According to SevenNet-0 (machine-learned potential), LiBa4Ta3O12 (space group Im-3m) has an enthalpy of formation of -2.97 eV/atom. According to PBEsol, ZrNiSi3 (space group P2/m) has an enthalpy of formation of -0.71 eV/atom.